Calculations on neutral bismuth on the antimony site (site 1 of 2) in Sr<sub>8</sub>BiSb<sub>5</sub> in I-4, #82 (simulation box of 28 atoms) with PBEsol yield a density of states within about 0.4 eV of the Fermi energy of 0.718 states/eV per atom.